clean Cu(111), reaction SiMe2(NMe2)2 → SiMe2(NMe2)* + NMe2* (SiMe2(NMe2)2 = bis(dimethylamino)dimethylsilane), slab cell with a surface area of 0.88 nm² by r2SCAN+rVV10 (remark: crowded by its periodic images) → Bader charge of the reacting Cu atom at the transition state -0.16 e, Bader charge of the reacting Si atom at the transition state 2.29 e, Bader charge of the reacting N atom at the transition state -1.11 e